Calculated properties

K₂Li₁₄Pb₃O₁₄ (Immm) by DFT-r2SCAN -> field gradient Vzz (K) -1.30 ×10²¹ V/m², field gradient's asymmetry (K) 0.63, quadrupole coupling size (K) 1.90 MHz, highest NQR line (K) 1.01 MHz
La4Ag3Ga2 (P-3m1) by DFT-r2SCAN -> field gradient Vzz (Ga) 2.90 ×10²¹ V/m², field gradient's asymmetry (Ga) 0.00, quadrupole coupling size (Ga) 12.0 MHz, highest NQR line (Ga) 6.00 MHz
La₆Au₅Ge (Immm) by DFT-r2SCAN -> field gradient Vzz (Ge) -1.13 ×10²¹ V/m², field gradient's asymmetry (Ge) 0.45, quadrupole coupling size (Ge) 5.35 MHz, highest NQR line (Ge) 0.878 MHz
RbFe₂SnBr₈ (P1) by r2SCAN+U+rVV10 -> field gradient Vzz (Rb) 1.54 ×10²¹ V/m², field gradient's asymmetry (Rb) 0.85, quadrupole coupling size (Rb) 4.97 MHz, highest NQR line (Rb) 2.77 MHz, field gradient Vzz (Sn) -7.98 ×10²¹ V/m², field gradient's asymmetry (Sn) 0.56
Cs₂Na₂CeS₄ (C2/m) by r2SCAN+rVV10 -> field gradient Vzz (Cs) -4.33 ×10²¹ V/m², field gradient's asymmetry (Cs) 0.53, quadrupole coupling size (Cs) 0.359 MHz, highest NQR line (Cs) 0.075 MHz, field gradient Vzz (Na) 0.53 ×10²¹ V/m², field gradient's asymmetry (Na) 0.22
Sr₃BrCl₅ (C2/m) by r2SCAN+rVV10 -> field gradient Vzz (Br) -6.37 ×10²¹ V/m², field gradient's asymmetry (Br) 0.40, quadrupole coupling size (Br) 47.5 MHz, highest NQR line (Br) 24.4 MHz
Sc₃Hf₃NbN₈ (R3̄m) by DFT-r2SCAN -> field gradient Vzz (Sc) 0.40 ×10²¹ V/m², field gradient's asymmetry (Sc) 0.18, quadrupole coupling size (Sc) 2.15 MHz, highest NQR line (Sc) 0.459 MHz, field gradient Vzz (Hf) -3.61 ×10²¹ V/m², field gradient's asymmetry (Hf) 0.53
SrSnGe₂S₆ (C2/c) by r2SCAN+rVV10 -> field gradient Vzz (Sr) -0.87 ×10²¹ V/m², field gradient's asymmetry (Sr) 0.18, quadrupole coupling size (Sr) 6.38 MHz, highest NQR line (Sr) 1.06 MHz, field gradient Vzz (Sn) 12.4 ×10²¹ V/m², field gradient's asymmetry (Sn) 0.72
Ni₉Ga₂Te (P4/mmm) by DFT-r2SCAN -> field gradient Vzz (Ga) -0.26 ×10²¹ V/m², field gradient's asymmetry (Ga) 0.00, quadrupole coupling size (Ga) 1.06 MHz, highest NQR line (Ga) 0.531 MHz, field gradient Vzz (Te) 10.3 ×10²¹ V/m², field gradient's asymmetry (Te) 0.00
TlPaBr6 (R-3) by r2SCAN+rVV10 -> field gradient Vzz (Tl) 1.75 ×10²¹ V/m², field gradient's asymmetry (Tl) 0.00, field gradient Vzz (Pa) 0.82 ×10²¹ V/m², field gradient's asymmetry (Pa) 0.00, field gradient Vzz (Br) 9.51 ×10²¹ V/m², field gradient's asymmetry (Br) 0.45
SrCaPdCu (Amm2) by DFT-r2SCAN -> field gradient Vzz (Sr) 2.10 ×10²¹ V/m², field gradient's asymmetry (Sr) 0.14, quadrupole coupling size (Sr) 15.5 MHz, highest NQR line (Sr) 2.58 MHz, field gradient Vzz (Ca) 1.46 ×10²¹ V/m², field gradient's asymmetry (Ca) 0.85
V₄Rh₅Zn (P4/mmm) by DFT-r2SCAN -> field gradient Vzz (Zn) -0.30 ×10²¹ V/m², field gradient's asymmetry (Zn) 0.25, quadrupole coupling size (Zn) 0.879 MHz, highest NQR line (Zn) 0.260 MHz
K₃CaMg₂H₉ (P3̄m1) by DFT-r2SCAN -> field gradient Vzz (Ca) -0.42 ×10²¹ V/m², field gradient's asymmetry (Ca) 0.00, quadrupole coupling size (Ca) 0.419 MHz, highest NQR line (Ca) 0.090 MHz, field gradient Vzz (Mg) 0.075 ×10²¹ V/m², field gradient's asymmetry (Mg) 0.00
La4As2PS (P2/m) by r2SCAN+rVV10 -> field gradient Vzz (P) 0.45 ×10²¹ V/m², field gradient's asymmetry (P) 0.77, field gradient Vzz (S) 0.61 ×10²¹ V/m², field gradient's asymmetry (S) 0.66, quadrupole coupling size (S) 1.02 MHz, highest NQR line (S) 0.547 MHz
Sr₂Pt₂Sn (C2/c) by DFT-r2SCAN -> field gradient Vzz (Sr) 6.53 ×10²¹ V/m², field gradient's asymmetry (Sr) 1, quadrupole coupling size (Sr) 48.1 MHz, highest NQR line (Sr) 7.34 MHz, field gradient Vzz (Sn) 2.51 ×10²¹ V/m², field gradient's asymmetry (Sn) 0.58
Ti₂Pd₂Au₂InAl (P4̄m2) by DFT-r2SCAN -> field gradient Vzz (Pd) 2.82 ×10²¹ V/m², field gradient's asymmetry (Pd) 0.87, quadrupole coupling size (Pd) 44.9 MHz, highest NQR line (Pd) 12.1 MHz, field gradient Vzz (In) 3.48 ×10²¹ V/m², field gradient's asymmetry (In) 0.00
CsTlSiF₆ (P312) by DFT-r2SCAN -> field gradient Vzz (Cs) 0.88 ×10²¹ V/m², field gradient's asymmetry (Cs) 0.00, quadrupole coupling size (Cs) 0.073 MHz, highest NQR line (Cs) 0.016 MHz, field gradient Vzz (Tl) 12.9 ×10²¹ V/m², field gradient's asymmetry (Tl) 0.00
C17H13NO2 (P21) by r2SCAN+rVV10 -> field gradient Vzz (N) -9.25 ×10²¹ V/m², field gradient's asymmetry (N) 0.24, quadrupole coupling size (N) 4.57 MHz, highest NQR line (N) 3.70 MHz
Sc₄NSe₃ (Cmmm) by DFT-r2SCAN -> field gradient Vzz (N) -1.34 ×10²¹ V/m², field gradient's asymmetry (N) 0.46, quadrupole coupling size (N) 0.664 MHz, highest NQR line (N) 0.575 MHz
Ba₂Pt (R3̄m) by r2SCAN+rVV10 -> field gradient Vzz (Ba) 0.46 ×10²¹ V/m², field gradient's asymmetry (Ba) 0.00, quadrupole coupling size (Ba) 2.65 MHz, highest NQR line (Ba) 1.33 MHz
Ta₃VSe₈ (R3̄m) by r2SCAN+rVV10 -> field gradient Vzz (Ta) -17.1 ×10²¹ V/m², field gradient's asymmetry (Ta) 0.18, quadrupole coupling size (Ta) 1309 MHz, highest NQR line (Ta) 280 MHz, field gradient Vzz (V) -3.35 ×10²¹ V/m², field gradient's asymmetry (V) 0.10
RbK2Cu3P2 (R-3m) by DFT-r2SCAN -> field gradient Vzz (P) -0.113 ×10²¹ V/m², field gradient's asymmetry (P) 0.00
FrEuSb (P4/nmm) by r2SCAN+rVV10 -> field gradient Vzz (Sb) 5.02 ×10²¹ V/m², field gradient's asymmetry (Sb) 0.00, quadrupole coupling size (Sb) 65.9 MHz, highest NQR line (Sb) 19.8 MHz
AcFeSbO₆ (P3̄1c) by r2SCAN+U -> field gradient Vzz (Fe) -1.36 ×10²¹ V/m², field gradient's asymmetry (Fe) 0.48, field gradient Vzz (Ac) -26.2 ×10²¹ V/m², field gradient's asymmetry (Ac) 0.28, field gradient Vzz (Sb) 6.69 ×10²¹ V/m², field gradient's asymmetry (Sb) 0.60